Crystal; System; Method; Remark; ΔE_rxn (electronic) [eV]; Reaction free energy ΔG(T = 200 °C, p_i = 1 bar for each gas) [eV]; Reaction free energy ΔG(T = 300 °C, p_i = 1 bar for each gas) [eV]; Reaction free energy ΔG(T = 400 °C, p_i = 1 bar for each gas) [eV]
reaction MoH2Cp2(g) + 1/3 NH3(g) → Mo(s) + 1/4 CH2CHCCH(g) + 3 CH3CCH(g) + 1/6 N2(g); -; RPBE//rev-vdW-DF2; this method missed its lab check, putting depositions too far uphill; 3.83; 1.66; 1.22; 0.79
reaction 1/2 [Cu(iPr-amd)]2(g) + 3 Al(C2H5)3(g) → CuAl2(s) + Al(iPr-amd)(C2H5)2(g) + 7/2 C2H4(g) + 7/2 C2H6(g); iPr-amd: N,N'-diisopropylacetamidinate; optB88-vdW//rev-vdW-DF2; this method missed its lab check, putting depositions too far uphill; -1.86; -4.61; -5.15; -5.67
reaction Ru(acac)2(CO)2(g) + AlH(CH3)2(g) → RuAl(s) + 2 CHCCCH(g) + 6 CO(g) + 17/2 H2(g); acac: acetylacetonate; r²SCAN+rVV10//rev-vdW-DF2; this method missed its lab check, putting depositions too far uphill; 18.33; 6.65; 4.66; 2.66
the reaction Hf(N(CH3)2)3Cp(g) + SiH4(g) → HfSi(s) + 4 C2H4(g) + 3 HCN(g) + 4 H2(g); -; RPBE//rev-vdW-DF2; this method missed its lab check, putting depositions too far uphill; 6.34; -0.83; -2.12; -3.41
the reaction MoI4(g) + N2H4(g) → MoN(s) + 1/2 H2(g) + 2 I2(g) + NH3(g); -; rev-vdW-DF2; this method missed its lab check, putting depositions too far uphill; -1.22; -2.10; -2.24; -2.38
net reaction TiF₄(g) + 6SiH₃Cl(g) = TiSi₂(s) + SiF₄(g) + 3SiH₂Cl₂(g) + 6H₂(g); -; r²SCAN+rVV10//rev-vdW-DF2; this method missed its lab check, putting depositions too far uphill; -1.88; -3.16; -3.39; -3.64
reaction 19/2 TiSi(s) + TiCpCl3(g) → 19/4 TiSi2(s) + 5 TiC(s) + 3/4 TiCl4(g) + 5/2 H2(g); -; r²SCAN+rVV10//rev-vdW-DF2; this method missed its lab check, putting depositions too far uphill; -2.04; -3.94; -4.19; -4.45
reaction HfF4(g) + 1/2 H2(g) + NH3(g) → HfN(s) + 4 HF(g); -; optB88-vdW//rev-vdW-DF2; this method missed its lab check, putting depositions too far uphill; 3.75; 2.91; 2.74; 2.57
CoH(PF₃)₄(g) + (4/3) O₃(g) = Co(s) + 4 POF₃(g) + (1/2) H₂(g); -; RPBE//rev-vdW-DF2; this method missed its lab check, putting depositions too far uphill; -10.83; -12.17; -12.44; -12.70
the reaction ZrCp2Cl2(g) + 17/2 SiH2Cl2(g) → ZrSi2(s) + 13/2 SiCl2(g) + 5 C2H4(g) + 1/2 H2(g) + 6 HCl(g); -; RPBE//rev-vdW-DF2; this method missed its lab check, putting depositions too far uphill; 13.52; 7.26; 5.95; 4.66
reaction Mo((CH3)3CN)2(N(CH3)2)2(g) + 2 SiH3Cl(g) → MoSi2(s) + 2 (CH3)3CNH2(g) + 2 CH3NCH2(g) + H2(g) + 2 HCl(g); -; RPBE//rev-vdW-DF2; this method missed its lab check, putting depositions too far uphill; 0.27; -2.29; -2.81; -3.33
reaction Ni(iPr-dad)2(g) + 12 HCOOH(g) → Ni(s) + 4 HCN(g) + 24 CO(g) + 26 H2(g); iPr-dad: 1,4-diisopropyl-1,4-diazabutadiene; RPBE//rev-vdW-DF2; this method missed its lab check, putting depositions too far uphill; 32.91; -1.36; -7.07; -12.82